Computed values

With HSE06@PBE, we obtain for Pb3S2Se (P-3m1) (+1.5% uniaxial strain along [11-20], other dimensions held) a theoretical band gap of 0.61 eV.
Experiment gives AlN (P63mc) a bulk modulus of 202 GPa (wurtzite). Calculations on wurtzite AlN (P63mc) with r2SCAN yield a bulk modulus of 212 GPa.